DFT results

| formula | symmetry | system | functional | density of states at the Fermi level [states/eV per atom] |
|---|---|---|---|---|
| HfNbNi2 | No. 123 | under 3 GPa pressure | LDA | 1.023 |
| Pb2BiTaO6 | P4/mmm | - | LDA | 0.199 |